Computed values

[r²SCAN] Rh₆V₃Zr [P2₁/m, No. 11]: heat of formation = -0.52 eV/atom
[r²SCAN] Ce6Ni6P17 [I-43m]: heat of formation = -0.99 eV/atom
[r²SCAN] Ba6PtAu2O [P21/c]: heat of formation = -1.04 eV/atom
[r²SCAN] CaMgRh [Imma]: heat of formation = -0.35 eV/atom
[r²SCAN] Co₃Ge₂Zr₂ [R3m, No. 160]: heat of formation = -0.48 eV/atom
[r2SCAN+rVV10] Hg4CdSe5 [I-4m2]: heat of formation = -0.33 eV/atom
[r2SCAN+U] MnO₈P₂Ti [P2₁/m, No. 11]: heat of formation = -2.67 eV/atom
[r²SCAN] Au₃Pd₄Pt₂ [C2/m, No. 12]: heat of formation = -0.03 eV/atom